Computed values

m-HfO2(-111), initially bare, θ(HBr) = 5.3 nm⁻², reaction HBr(g) → HBr(surface, split or whole), 1.31 nm² cell / rev-vdW-DF2//r²SCAN+rVV10 (remark: not checked against measurements; a rebuilt layer, which a real surface needn't reach) / avg. reaction energy, initial coverage 3.1 nm⁻², final coverage as stated: -1.08 eV
Ge(111), with one H on each top Ge atom, after replacing 4.8 H per nm² by F, reaction H(surface) + 1/2 F2(g) → F(surface) + 1/2 H2(g), 1.25 nm² cell / rev-vdW-DF2//r²SCAN+rVV10 (remark: r2SCAN+rVV10 missed its lab check on metals) / average reaction energy from zero to this coverage: -3.06 eV
initially bare Si(111), with adatoms and rest atoms (2×2), after adsorbing 7.8 Br per nm², reaction HBr(g) → Br(surface) + 1/2 H2(g), 1.53 nm² cell / r²SCAN+rVV10 (remark: this method missed its lab check on metals; a rebuilt layer, which a real surface needn't reach) / average reaction energy from zero to this coverage: -1.82 eV
initially bare Nb(110), after adsorbing 13.0 F per nm², reaction 1/2 F2(g) → F(surface), 0.92 nm² cell / rev-vdW-DF2//r²SCAN+rVV10 (remark: r2SCAN+rVV10 missed its lab check) / average reaction energy from zero to this coverage: -4.75 eV / avg. reaction energy, initial coverage 9.8 nm⁻², final coverage as stated: -4.74 eV